Computed values

niobium diboride (space group P6/mmm), vacancy-mediated Cr diffusion, substituting for Nb, as a complex with a vacant Nb site by RPBE on r²SCAN geometries → μ(Cr) at the transition state 1.22 Bohr magnetons